Computed values

Q: What does DFT-LDA give for V_Si⁰ (next to 1 C) in orthorhombic Si₃CGe₂ (C222₁) (periodic cell with 24 atoms)?
A: The theoretical highest occupied to lowest unoccupied eigenvalue gap is 0.000 eV.